Computed values

Task: estimate the r²SCAN+U result for BaNiF5 in P212121.
Answer: mean Bader charge (Ba) 1.76 e, mean Bader charge (Ni) 1.73 e and mean Bader charge (F) -0.70 e

Task: estimate the r²SCAN+SOC result for TlBaAsS4 in No. 11.
Answer: valence spin splitting 0.00 meV, valence spin splitting coefficient α 0.00 eV Å, conduction spin splitting 0.00 meV and conduction spin splitting coefficient α 0.00 eV Å

Task: estimate the HSE06 result for Sr2PaO4 in No. 55.
Answer: sizes of the largest moments within atomic spheres (Pa) 0.72 μB

Q: What does r²SCAN+rVV10 give for GaTeI in No. 14?
A: The electrons per atom (filled shells, Ga 4s) is 1.1, the band centre from the valence band top (filled shells, Ga 4s) is -6.50 eV, the electrons per atom (filled shells, Ga 4p) is 1.8, the electrons per atom (filled shells, Te 5s) is 1.7, the band centre from the valence band top (filled shells, Te 5s) is -10.48 eV and the electrons per atom (filled shells, Te 5p) is 4.1.

Task: estimate the r²SCAN+rVV10 result for Sr3GeS4 in No. 47.
Answer: energy above hull 120 meV/atom, cohesive energy 4.62 eV/atom and density 3.77 g/cm³

Task: estimate the r²SCAN result for Co3Au2Ga8 in No. 65.
Answer: electrons per atom (filled shells, Ga 4p) 2.2 and band centre from the Fermi level (filled shells, Ga 4p) -4.16 eV

Task: estimate the r²SCAN result for Y3CoAg in No. 2.
Answer: states at the Fermi level 0.80 per eV per atom

Q: What does r²SCAN give for HfGa3Al2 in Cmmm?
A: The plasma frequency is 5.61 eV, the rms Fermi velocity is 7.10 ×10⁵ m/s, the resistivity times mean free path is 12.2 ×10⁻¹⁶ Ω m², the lowest plasma frequency is 4.93 eV, the highest plasma frequency is 6.24 eV and the resistivity times mean free path along best axis is 9.61 ×10⁻¹⁶ Ω m².

Q: What does r²SCAN+rVV10 give for C12H15Cl3NO5P in No. 4?
A: The electron mass (at 6° from a) is 8.8 m_e, the electron mass (along b) is 44 m_e and the electron mass (at 6° from the normal to the ab plane) is 50 m_e.

Q: What does HSE06 give for Ag4HfSe4 in No. 121?
A: The theoretical least direct gap is 2.32 eV, the theoretical band gap with spin-orbit coupling is 1.81 eV and the theoretical least direct gap with spin-orbit coupling is 2.29 eV.

Q: What does r²SCAN give for TaMo6 in No. 148?
A: The formation energy is -0.1 eV per atom.

Q: What does HSE06 give for Ba2Pd2Sn in No. 15?
A: The theoretical band gap is 0.0 eV.

Q: What does r²SCAN give for TaV6Mo2 in No. 12?
A: The elastic constant (C11) is 288 GPa, the elastic constant (C12) is 128 GPa, the elastic constant (C13) is 164 GPa, the elastic constant (C22) is 313 GPa, the elastic constant (C23) is 142 GPa and the elastic constant (C33) is 305 GPa.

Q: What does r²SCAN+U give for Ca4Ni3CoSi8O24 in No. 3?
A: The effective density of valence states at 300 K is 5.9e+20 per cm³, the distance to the next valence band of its spin is 0.00 eV and the distance to the valence top of the other spin is 0.38 eV.

Task: estimate the r²SCAN result for Fe2AsS3 in No. 6.
Answer: log moment slope with log volume 1.81 and hydrostatic bulk modulus 139 GPa

Task: estimate the r²SCAN result for Na2BeSi2O6 in No. 43.
Answer: electron density of states mass 0.51 m_e, effective density of conduction states at 300 K 9e+18 per cm³, distance to the next conduction band 1.28 eV, hole mass 19 m_e, hole density of states mass 19 m_e and effective density of valence states at 300 K 2e+21 per cm³